BeP2O5F2 (space group I213)
functional: r2SCAN+rVV10
bulk modulus (K): 6 GPa
rigidity modulus: 5 GPa
Young's modulus: 11 GPa

TlSe-type TlInS2
functional: DFT (r2SCAN)
bulk modulus (K): 28 GPa
rigidity modulus: 13 GPa
Young's modulus: 34 GPa

cubic perovskite CaZrO3
functional: DFT (r2SCAN)
bulk modulus (K): 169 GPa
rigidity modulus: 91 GPa
Young's modulus: 231 GPa
experiment: CaZrO3 (Pnma): bulk modulus 154 GPa, Young's modulus 180 GPa (ceramic)

ThPtGe (space group P6_3mc)
functional: DFT (r2SCAN)
bulk modulus (K): 136 GPa
rigidity modulus: 48 GPa
Young's modulus: 129 GPa

ThPtAsN (space group P4/nmm)
functional: DFT (r2SCAN)
bulk modulus (K): 106 GPa
rigidity modulus: 29 GPa
Young's modulus: 79 GPa

Li2SrAs2 (space group I4/mmm)
functional: r2SCAN+rVV10
bulk modulus (K): 46 GPa
rigidity modulus: 39 GPa
Young's modulus: 91 GPa

Bi2HgF8 (space group C2/m)
functional: DFT (r2SCAN)
bulk modulus (K): 72 GPa
rigidity modulus: 26 GPa
Young's modulus: 68 GPa

NaCu3ZrS4 (space group P-43m)
functional: DFT (r2SCAN)
bulk modulus (K): 52 GPa
rigidity modulus: 14 GPa
Young's modulus: 40 GPa

NaPd4P2 (space group Cmmm)
functional: r2SCAN+rVV10
bulk modulus (K): 135 GPa
rigidity modulus: 48 GPa
Young's modulus: 128 GPa

GdYIr3Ga (space group R3m)
functional: DFT (r2SCAN)
bulk modulus (K): 173 GPa
rigidity modulus: 65 GPa
Young's modulus: 174 GPa

Tl3AsS3 (space group R3m)
functional: r2SCAN+rVV10
bulk modulus (K): 26 GPa
rigidity modulus: 10 GPa
Young's modulus: 26 GPa

Ca3YSb3 (space group R3c)
functional: r2SCAN+rVV10
bulk modulus (K): 48 GPa
rigidity modulus: 31 GPa
Young's modulus: 76 GPa

AgAuF4 (space group I4/mcm)
functional: DFT (r2SCAN)
bulk modulus (K): 52 GPa
rigidity modulus: 15 GPa
Young's modulus: 42 GPa

Gd2Pb (space group P6_3/mmc)
functional: DFT (r2SCAN)
bulk modulus (K): 56 GPa
rigidity modulus: 30 GPa
Young's modulus: 77 GPa

PaPt2In (space group P6_3/mmc)
functional: DFT (r2SCAN)
bulk modulus (K): 166 GPa
rigidity modulus: 49 GPa
Young's modulus: 135 GPa

tetragonal CsAgCl2
functional: r2SCAN+rVV10
bulk modulus (K): 22 GPa
rigidity modulus: 6 GPa
Young's modulus: 16 GPa

Na2CuFeO4 (space group R-3m)
functional: r2SCAN+U
bulk modulus (K): 127 GPa
rigidity modulus: 80 GPa
Young's modulus: 199 GPa

ScNiGa2 (space group Cmcm)
functional: DFT (r2SCAN)
bulk modulus (K): 119 GPa
rigidity modulus: 69 GPa
Young's modulus: 174 GPa

ZrPtSi (space group Pnma)
functional: DFT (r2SCAN)
bulk modulus (K): 197 GPa
rigidity modulus: 108 GPa
Young's modulus: 275 GPa

MgBe2P2 (space group P-3m1)
functional: DFT (r2SCAN)
bulk modulus (K): 94 GPa
rigidity modulus: 64 GPa
Young's modulus: 157 GPa

U2Ta6N7 (space group Fm-3m)
functional: DFT (r2SCAN)
bulk modulus (K): 308 GPa
rigidity modulus: 117 GPa
Young's modulus: 310 GPa

KAu (space group Fm-3m)
functional: r2SCAN+rVV10
bulk modulus (K): 15 GPa
rigidity modulus: 6 GPa
Young's modulus: 15 GPa

Li2Co3 (space group P4/nmm)
functional: DFT (r2SCAN)
bulk modulus (K): 45 GPa
rigidity modulus: 29 GPa
Young's modulus: 72 GPa

LuPaRh2 (space group P2_1/c)
functional: DFT (PBEsol)
bulk modulus (K): 131 GPa
rigidity modulus: 38 GPa
Young's modulus: 103 GPa

SrMg2FeH8 (space group P-3m1)
functional: DFT (r2SCAN)
bulk modulus (K): 58 GPa
rigidity modulus: 48 GPa
Young's modulus: 113 GPa

elpasolite Cs2NaInF6
functional: DFT (r2SCAN)
bulk modulus (K): 41 GPa
rigidity modulus: 22 GPa
Young's modulus: 56 GPa

LiZn2BO4 (space group Pc)
functional: DFT (PBEsol)
bulk modulus (K): 143 GPa
rigidity modulus: 65 GPa
Young's modulus: 170 GPa

MgRhGa (space group P4/nmm)
functional: DFT (PBEsol)
bulk modulus (K): 87 GPa
rigidity modulus: 34 GPa
Young's modulus: 90 GPa

Sb2O5 (space group Cc)
functional: DFT (PBEsol)
bulk modulus (K): 31 GPa
rigidity modulus: 15 GPa
Young's modulus: 39 GPa

NbSn13 (space group P4/m)
functional: DFT (r2SCAN)
bulk modulus (K): 59 GPa
rigidity modulus: 25 GPa
Young's modulus: 65 GPa

LiTaN2 (space group R-3m)
functional: r2SCAN+rVV10
bulk modulus (K): 155 GPa
rigidity modulus: 108 GPa
Young's modulus: 263 GPa

Ge-II
functional: DFT (r2SCAN)
bulk modulus (K): 77 GPa
rigidity modulus: 46 GPa
Young's modulus: 115 GPa
experiment: Ge (4-coordinated, Fd-3m): bulk modulus 75 GPa; Ge (Fd-3m): shear modulus 54.8 GPa, Young's modulus 128 GPa